Calculated properties

We ran GFN1-xTB (tight binding) on GeSi5 [I-4m2] (at 4 GPa) and found that its V/N is 21.4 Å^3/atom.
When WMo$_{2}$C$_{3}$ [P$\bar{6}$m2, hexagonal] (at 6 GPa) is calculated with DFT (PBEsol) (remark: without LO-TO splitting), the maximum zone-center phonon frequency (no LO-TO splitting) is 742 1/cm.
When RbCuAlN$_{2}$ [P$\bar{4}$m2, tetragonal] (+1% biaxial strain in the (001) plane, other dimensions held) is calculated with MACE-MPA-0 (machine-learned potential), the energy difference ΔE with respect to the unstrained lattice is 1.243 meV/atom and the mean biaxial stress (tension positive) is 1.145 GPa.
When InOF (indium oxyfluoride) [Fddd, orthorhombic] is calculated with DFT (PBEsol) (remark: without LO-TO splitting), the maximum zone-center phonon frequency (no LO-TO splitting) is 592 1/cm.
When ordered TiSi$_{0.5}$Ge$_{0.5}$ [Pmmm, orthorhombic] (at 10 GPa) is calculated with DFT (PBEsol), the a-axis lattice constant is 3.568 Å, the lattice parameter b is 3.726 Å, the unit cell dimension c is 4.176 Å, the ρ is 5.876 g cm⁻³, the average nearest-neighbor distance is 2.580 Å and the shortest bond length from Ti to its first coordination sphere is 2.580 Å.
When HfTi$_{2}$NbN$_{4}$ [P2/m, monoclinic] (at 8 GPa) is calculated with DFT (PBEsol), the near-Fermi-level density of states (DOS, window half-width ≈ 0.2 eV) is 0.398 states/eV per atom.
When ZrNbFe$_{4}$ [P$\bar{3}$m1, trigonal] is calculated with DFT (PBE), the a-axis lattice constant is 4.891 Å and the unit cell dimension c is 8.001 Å.
When GeGa2Te4 [R-3m] is calculated with PET-MAD-S 1.6 (machine-learned potential), the lowest optical-branch frequency at the BZ center (negative for an imaginary mode) is -36.13 1/cm.